BeCuAgSnTe4 (I-4); HSE06 hybrid DFT; atomic volume: 28.6 Å³ per atom
ordered In0.25Al0.25Ga0.5As (I-4); PBE0; atomic volume: 24.1 Å³ per atom
B2NP (P-4m2), -2% biaxial strain in the (001) plane; HSE06 hybrid DFT; calculated lowest direct band-gap energy E_dir: 1.454 eV
ordered Hg0.5Zn0.5S (I-42d); DFT (PBEsol); electron effective mass: 0.07 m_e
Mg3AsClI2 (Pm); DFT (PBEsol) (remark: doubtful); orientationally averaged effective hole mass (harmonic average): 0.504 m_e
Mg2Zn2S2SeTe (Pm); r2SCAN meta-GGA; electron effective mass: 0.21 m_e
bismuth selenochloride (P63mc); GW (G0W0 from PBEsol); calculated lowest direct band-gap energy E_dir: 1.884 eV
magnesium beryllium selenide MgBeSe2 (I-42d); PET-MAD-S 1.6+D3(BJ) (machine-learned potential); Voigt–Reuss–Hill shear modulus: 29.83 GPa; isotropic Young's modulus in the Voigt–Reuss–Hill (VRH) scheme: 77.00 GPa; C11: 93.27 GPa; C12: 46.10 GPa; C13: 49.57 GPa; C33: 76.62 GPa
LuCuOTe (P4/nmm); HSE06 hybrid DFT; Debye temperature ΘD from the average sound velocity: 259.5 K
TiMo3Ru4 intermetallic (P-6m2); HISS; near-Fermi-level density of states (DOS, window half-width ≈ 0.2 eV): 0.689 states/eV per atom
scandium titanium bismuth phosphide Sc3TiBi2P2 (P3m1); SevenNet-l3i5 (machine-learned potential) (remark: without LO-TO splitting); top zone-centre optical mode: 336 1/cm
AgLaTe2 (R-3m); SCAN+rVV10; orientationally averaged effective hole mass (harmonic average): 0.501 m_e
Ba4N2HBr (R-3m), +1.5% biaxial strain in the (0001) plane, other dimensions held; r2SCAN meta-GGA; lowest zone-centre optic mode frequency (negative when imaginary): 23.75 1/cm; average ε∞: 5.333; direction-averaged n(0): 2.309
ScIrGa2 intermetallic (Cmcm); DFT (PBEsol); near-Fermi-level density of states (DOS, window half-width ≈ 0.2 eV): 0.595 states/eV per atom; Voigt–Reuss–Hill shear modulus: 35.97 GPa; isotropic Young's modulus in the Voigt–Reuss–Hill (VRH) scheme: 98.90 GPa; Voigt-Reuss-Hill Poisson ratio ν_VRH: 0.375; longitudinal sound velocity vl (polycrystalline): 4.344 km s⁻¹; polycrystalline transverse sound velocity: 1.944 km s⁻¹
ordered Hf0.75Ti0.25O2 (C2/m), -0.8% biaxial strain in the (001) plane; RS-DDH; calculated lowest direct band-gap energy E_dir: 4.551 eV
indium titanium carbide InTi2C (R3m); rMS-RPBEl; formation energy from the elements: -0.71 eV/atom
Mo2Ru3Ag3 (Amm2); r2SCAN meta-GGA; atomic volume: 15.4 Å³ per atom
Sc2MoO6 (I-42m); DFT-LDA; calculated E_gap: 3.11 eV
strontium scandate (Ama2); DFT-LDA (remark: doubtful: it includes the strain energy of another functional's geometry); formation energy from the elements: -3.47 eV/atom
Sr2AsCl (R-3m), +2% biaxial strain in the (0001) plane; PBEsol+D3; total energy per atom referenced to zero strain: 4.114 meV/atom; mean in-plane stress σ∥ (positive = tensile): 1.105 GPa
yttrium titanium niobium germanide Y2TiNbGe2 (P-4m2), on the lattice of Sc2TiNbGe2; WC; magnetic moment per atom: 0.00 μB per atom
potassium hexafluoroaurate (R-3); BEEF-vdW; calculated lowest direct band-gap energy E_dir: 2.044 eV
HgGa2SeTe3 (P1); HSE06 hybrid DFT; formation energy from the elements: -0.46 eV/atom
ordered Mg0.25Cd0.75Se0.75Te0.25 (P3m1); MACE-MPA-0 (machine-learned potential); formation energy from the elements: -0.74 eV/atom
AlB3N3As (Pm); DFT (PBEsol); calculated E_gap: 0.00 eV
3C-SiC (F-43m), +1.5% biaxial strain in the (110) plane, other dimensions held; PET-MAD-S 1.6 (machine-learned potential); total energy per atom referenced to zero strain: 7.922 meV/atom; mean in-plane stress σ∥ (positive = tensile): 7.813 GPa
AlMo7 (P4/mmm); r2SCAN+D3(BJ)+SOC; atomic volume: 15.3 Å³ per atom
barium indium oxide BaIn2O4 (Fd-3m); r2SCAN+D3(BJ) (remark: without LO-TO splitting); top zone-centre optical mode: 604 1/cm
yttrium scandium indium nitride Y2Sc2InN5 (Immm); HLE16; orientationally averaged effective hole mass (harmonic average): 0.469 m_e
Cs2TiTeO6 (Fm-3m); mBEEF; strong optical absorption onset E_onset at 10 μm⁻¹: 2.210 eV; R(589 nm): 27.26 %; 589 nm refractive index: 3.141; k (589 nm): 0.351; 193 nm refractive index: 2.033; k (193 nm): 1.091
Al6GaP3As4 (R3m); HSE06 hybrid DFT; calculated E_gap: 1.84 eV
MoIr2 (Cmcm); WC; calculated E_gap: 0.00 eV